{"compound": "SnSiO3", "space_group": "R-3, #148", "method": "r²SCAN+rVV10", "elastic shear modulus [GPa]": 45.4, "tensile modulus [GPa]": 106, "Poisson's ratio σ": 0.17, "mass density [g/cm3]": 4.86, "modulus of hydrostatic compression [GPa]": 24.7, "Ranganathan–Ostoja-Starzewski anisotropy index": 7.4}
{"compound": "V5P3", "space_group": "P6_3/mcm, #193", "method": "r²SCAN", "ħω_p (intraband, unscreened) [eV]": 2.63, "smallest principal value of unscreened ħω_p [eV]": 2.33, "solar absorptance αs (opaque) [%]": 39, "T_vis of a 10 nm film [%]": 17, "average imaginary part of the interband relative permittivity (800–2500 nm)": 51}
{"compound": "ScZnSn2", "space_group": "P4/mmm, #123", "method": "r²SCAN", "NN Sc–Sn separation [angstrom]": 3.07, "NN Zn–Sn separation [angstrom]": 3.07}
{"compound": "Cs10O3Br4", "space_group": "I4/mmm", "method": "r²SCAN+SOC", "valence-band spin splitting [meV]": 0.00, "linear-in-k valence-band spin-splitting parameter [eV Å]": 0.00, "CB spin splitting [meV]": 0.00, "spin-splitting parameter α of the conduction band [eV Å]": 0.00}